Calculated properties

[DFT (LDA)] Hf₂SSe₅Ti (P3m1), chlorine incorporated on the sulfur sublattice, 1/4 substitution (remark: doubtful: it includes the strain energy of another functional's geometry): substitution energy = -0.26 eV
[DFT-PBEsol] C₃Si₂W, (010) film, thickness t ≈ 14 Å (ordered-cell indices), Sn substitution at the outermost C sites: density of states within about 0.2 eV of the Fermi level = 0.353 states/eV per atom
[AM05] CoSi₂Ti₃ (100) (Pnnm), thickness t = 12.6 Å: density of states within about 0.2 eV of the Fermi level = 0.785 states/eV per atom, spin polarisation near the Fermi level = -0.68 %, largest spin moment on one atom = 0.912 μB
[PET-OMAD-S (machine-learned potential)] BaGeP2 (I-42d): bulk modulus = 47 GPa
[MS0] Ge₄Si₆W₅ (I4mm): density of states within about 0.4 eV of the Fermi level = 0.176 states/eV per atom
[rev-vdW-DF2] As₂BiPd₇ (Fmmm), neutral vacancy on the palladium sublattice (10-fold site), 30-atom host supercell, chemical potentials taken from the elemental phases (remark: doubtful: it includes the strain energy of another functional's geometry): formation energy = 0.68 eV
[HISS] Co₂Ni₃Pt₄ (001) (C2/m), thickness t = 12.8 Å: net magnetic moment = 1.05 μB per atom
[DFT-r2SCAN] AlInIr₂O₈ (P1̄): volume = 10.8 Å³ per atom